Computed values

With r²SCAN, we obtain for monoclinic LaAgGe2S6 (No. 15) a computed E$_g$ (direct) of 1.97 eV.